At the LDA level, a sheet of AlBN2 (remark: doubtful: the cell and its end members may not have kept one structure) shows a ΔE_mix vs. isostructural 2D BN and 2D AlN of 285.3 meV/atom.

According to PBEsol, a sheet of AlB3N4 (remark: doubtful: the cell and its end members may not have kept one structure) has a ΔE_mix vs. isostructural 2D BN and 2D AlN of 261.6 meV/atom.

At the r²SCAN level, a sheet of AlB2N3 (remark: doubtful: the cell and its end members may not have kept one structure) shows a ΔE_mix vs. isostructural 2D BN and 2D AlN of 130.3 meV/atom.